Calculated properties

formula; symmetry; method; result
Cs4CdC16; #164; GGA-PBEsol; formation energy from the elements 0.0 eV/atom
YAlC; Cmcm; r²SCAN; "ΔE vs. competing phases 5 meV/atom; DOS at the Fermi level 0.12 per eV per atom"
Li2Al5Sn; #123; r²SCAN; formation energy from the elements -0.1 eV/atom
Li2PbBi; #225; r²SCAN+rVV10, harmonic; "min ω_opt(Γ) (r2SCAN, < 0 if imaginary) 68 cm⁻¹; largest vibrational wavenumber at the Brillouin-zone centre (r2SCAN, LO shift omitted) 238 cm⁻¹; lowest r2SCAN phonon frequency at zone-boundary points q = G/2 (negative if imaginary) 33 cm⁻¹; frequency of the leading phonon instability in r²SCAN (negative, 0 if no mode is unstable) 0 cm⁻¹; maximum phonon frequency (r2SCAN) 256 cm⁻¹; average phonon frequency (r2SCAN) 142 cm⁻¹"